An O atom (bonded to 2 In and 1 Ga; 2.78 Å from the defect) at an O vacancy (charge 0; the missing O was bonded to 2 In, 1 Ga and 1 Zn; nearest metals In at 1.9 Å, Ga at 2.2 Å, Zn at 2.4 Å, In at 2.8 Å and Ga at 3.5 Å) in amorphous 2:3:1 indium-gallium-zinc oxide was studied in r2SCAN meta-GGA (remark: not checked against measurements; a learned potential made the glass; with the core hole its sign may differ), where its initial-state O 1s binding-energy shift (relative to its element's mean in the defect-free film) equals 0.08 eV and its initial-state O 1s binding-energy shift (relative to the same atom without the defect) equals 0.22 eV.
Within r2SCAN meta-GGA, an O atom (bonded to 2 In and 1 Ga; to 3 In and 1 Ga without the defect; 2.89 Å from the defect) at an O vacancy holding one H (charge -1; as H on metal; the missing O was bonded to 1 In and 2 Ga; nearest metals Ga at 1.7 Å, In at 2.0 Å, Ga at 3.0 Å, Ga at 3.5 Å and Ga at 3.5 Å) in In-Ga-O in the amorphous phase (In:Ga at. ratio 1:1) (remark: not checked against measurements; a learned potential made the glass; it may ionize in a larger cell; metals trap two of the electrons, and in HSE06 such forms are almost never as stable as charge +1; includes a lasting rearrangement of the glass; without the cell's charged background, about 0.2 eV higher per unit of positive charge; with the core hole its sign may differ) is found to have an initial-state O 1s binding-energy shift (relative to its element's mean in the defect-free film) of 0.77 eV and an initial-state O 1s binding-energy shift (relative to the same atom without the defect) of -0.05 eV.
Within r2SCAN meta-GGA, an O atom (bonded to 3 Ga; 2.90 Å from the defect) at an O vacancy (charge +2; the missing O was bonded to 3 Ga; nearest metals Ga at 1.7 Å, Ga at 2.1 Å, Ga at 2.8 Å, Ga at 3.1 Å and Ga at 3.6 Å) in amorphous Ga₂O₃ (a-Ga₂O₃) (remark: not checked against measurements; a learned potential made the glass; includes a lasting rearrangement of the glass; without the cell's charged background, about 0.2 eV higher per unit of positive charge; with the core hole its sign may differ) is found to have an initial-state O 1s binding-energy shift (relative to its element's mean in the defect-free film) of -0.31 eV and an initial-state O 1s binding-energy shift (relative to the same atom without the defect) of 0.41 eV.
An O atom (bonded to 4 In; 1.80 Å from the defect) at an O vacancy holding one H (charge -1; as H on metal; the missing O was bonded to 3 In; nearest metals In at 1.8 Å, In at 2.1 Å, In at 2.4 Å, In at 3.4 Å and In at 3.6 Å) in amorphous In-Zn oxide (In:Zn = 5:1) was studied in r2SCAN meta-GGA (remark: not checked against measurements; a learned potential made the glass; it may ionize in a larger cell; metals trap two of the electrons, and in HSE06 such forms are almost never as stable as charge +1; without the cell's charged background, about 0.2 eV higher per unit of positive charge; with the core hole its sign may differ), where its initial-state O 1s binding-energy shift (relative to its element's mean in the defect-free film) equals 0.02 eV and its initial-state O 1s binding-energy shift (relative to the same atom without the defect) equals -0.11 eV.
Within r2SCAN meta-GGA, an O atom (bonded to 1 In and 3 Ga; 3.10 Å from the defect) at an O vacancy (charge +2; the missing O was bonded to 3 Ga; nearest metals Ga at 2.0 Å, Ga at 2.0 Å, Ga at 2.3 Å, Ga at 2.8 Å and Ga at 3.0 Å) in In-Ga-O in the amorphous phase (In:Ga at. ratio 1:5) (remark: not checked against measurements; a learned potential made the glass; without the cell's charged background, about 0.2 eV higher per unit of positive charge; with the core hole its sign may differ) is found to have an initial-state O 1s binding-energy shift (relative to its element's mean in the defect-free film) of 0.58 eV and an initial-state O 1s binding-energy shift (relative to the same atom without the defect) of 0.05 eV.
Within r2SCAN meta-GGA, an O atom (bonded to 2 Ga and 2 Zn; 3.15 Å from the defect) at interstitial H (charge -1; as H on metal; nearest metals Ga at 1.6 Å, Ga at 2.5 Å, Zn at 2.7 Å, Ga at 2.8 Å and Zn at 3.0 Å) in Ga-Zn-O in the amorphous phase (Ga:Zn at. ratio 1:1) (remark: not checked against measurements; a learned potential made the glass; usually not the lowest form at this charge; includes a lasting rearrangement of the glass; without the cell's charged background, about 0.2 eV higher per unit of positive charge; with the core hole its sign may differ) is found to have an initial-state O 1s binding-energy shift (relative to its element's mean in the defect-free film) of -0.57 eV and an initial-state O 1s binding-energy shift (relative to the same atom without the defect) of -0.39 eV.
Within r2SCAN meta-GGA, an O atom (bonded to 2 In and 1 Zn; 3.10 Å from the defect) at an O vacancy (charge 0; the missing O was bonded to 1 In and 2 Zn; nearest metals Zn at 1.2 Å, In at 1.8 Å, Zn at 2.5 Å, Zn at 3.3 Å and Zn at 3.3 Å) in amorphous 2:1:3 indium-gallium-zinc oxide (remark: not checked against measurements; a learned potential made the glass; with the core hole its sign may differ) is found to have an initial-state O 1s binding-energy shift (relative to its element's mean in the defect-free film) of -0.75 eV and an initial-state O 1s binding-energy shift (relative to the same atom without the defect) of 0.01 eV.
Within r2SCAN meta-GGA, an O atom (bonded to 3 In and 1 Ga; 2.85 Å from the defect) at an O vacancy holding one H (charge +1; as H on metal; the missing O was bonded to 1 In and 2 Ga; nearest metals Ga at 1.8 Å, Ga at 2.0 Å, In at 2.6 Å, In at 3.3 Å and In at 3.3 Å) in amorphous In-Ga oxide (In:Ga = 2:1) (remark: not checked against measurements; a learned potential made the glass; without the cell's charged background, about 0.2 eV higher per unit of positive charge; with the core hole its sign may differ) is found to have an initial-state O 1s binding-energy shift (relative to its element's mean in the defect-free film) of 0.42 eV and an initial-state O 1s binding-energy shift (relative to the same atom without the defect) of 0.17 eV.
An O atom (neighbours Ga at 1.86 Å (which has 4 O), In at 2.11 Å (5 O), In at 2.11 Å (5 O); 2.7 Å from the defect) at an O vacancy holding two H (charge 0; as two H on metals; the missing O was bonded to 2 In, 1 Ga and 1 Zn; nearest metals In at 2.0 Å, Ga at 2.3 Å, Zn at 2.6 Å, In at 2.6 Å and Zn at 3.5 Å) in reduced-density amorphous InGaZnO₄ (ρ = 4.75 g cm⁻³) was studied in r2SCAN meta-GGA (remark: not checked against measurements; a learned potential made the glass; includes a lasting rearrangement of the glass; with the core hole its sign may differ), where its initial-state O 1s binding-energy shift (relative to its element's mean in the defect-free film) equals 0.13 eV and its initial-state O 1s binding-energy shift (relative to the same atom without the defect) equals -0.46 eV.
Within r2SCAN meta-GGA, an O atom (bonded to 1 In and 3 Zn; 2.91 Å from the defect) at an O vacancy with one H 2.7 Å away (charge -1; as H on metal; the missing O was bonded to 4 Zn; the metals nearest to the vacant site are Zn at 1.6 Å, Zn at 1.7 Å, Zn at 1.7 Å, Zn at 2.8 Å and Zn at 3.1 Å) in In-Zn-O in the amorphous phase (In:Zn at. ratio 1:5) (remark: not checked against measurements; a learned potential made the glass; metals trap two of the electrons, and in HSE06 such forms are almost never as stable as charge +1; without the cell's charged background, about 0.2 eV higher per unit of positive charge; with the core hole its sign may differ) is found to have an initial-state O 1s binding-energy shift (relative to its element's mean in the defect-free film) of 0.03 eV and an initial-state O 1s binding-energy shift (relative to the same atom without the defect) of 0.13 eV.
An O atom (bonded to 3 In and 1 Ga; to 2 In and 1 Ga without the defect; 3.15 Å from the defect) at interstitial H (charge -1; as a hydroxyl; nearest metals Zn at 2.3 Å, In at 2.4 Å, In at 2.5 Å, In at 3.0 Å and In at 3.2 Å) in amorphous In-Ga-Zn oxide (In:Ga:Zn = 3:1:1) was studied in r2SCAN meta-GGA (remark: not checked against measurements; a learned potential made the glass; it may ionize in a larger cell; metals trap two of the electrons, and in HSE06 such forms are almost never as stable as charge +1; without the cell's charged background, about 0.2 eV higher per unit of positive charge; with the core hole its sign may differ), where its initial-state O 1s binding-energy shift (relative to its element's mean in the defect-free film) equals -0.34 eV and its initial-state O 1s binding-energy shift (relative to the same atom without the defect) equals -0.01 eV.
Within r2SCAN meta-GGA, an O atom (bonded to 2 In, 1 Ga and 1 Zn; 3.72 Å from the defect) at an O vacancy (charge +2; the missing O was bonded to 2 In and 2 Zn; nearest metals In at 2.3 Å, In at 2.5 Å, Zn at 2.5 Å, Zn at 2.7 Å and Zn at 2.8 Å) in amorphous 5:1:3 indium-gallium-zinc oxide (remark: not checked against measurements; a learned potential made the glass; includes a lasting rearrangement of the glass; without the cell's charged background, about 0.2 eV higher per unit of positive charge; with the core hole its sign may differ) is found to have an initial-state O 1s binding-energy shift (relative to its element's mean in the defect-free film) of 0.24 eV and an initial-state O 1s binding-energy shift (relative to the same atom without the defect) of -0.17 eV.